Simulation summary

formula	space group	functional	remark	formation enthalpy [eV per atom]
IrNi3GeSi3	Pm	DFT-LDA	doubtful: it includes the strain energy of another functional's geometry	-0.56
AgInI2	I4/mcm	WC	-	-0.44
intermetallic TiMoCo	Ima2	DFT-LDA	doubtful: it includes the strain energy of another functional's geometry	-0.23
CoNi2Si3Ge3	Imm2	MACE-MPA-0 (machine-learned potential)	-	-0.25
CsSb2S4	P-1	rSCAN	doubtful: it includes the strain energy of another functional's geometry	-0.62
intermetallic Re2Ni4GaAl	C2/m	r2SCAN meta-GGA	doubtful: it includes the strain energy of another functional's geometry	0.01
Pb3SSe2	Immm	revTPSS	doubtful: it includes the strain energy of another functional's geometry	-0.55
Y2SiGeO7	Cm	MACE-MPA-0+D3(BJ) (machine-learned potential)	-	-3.14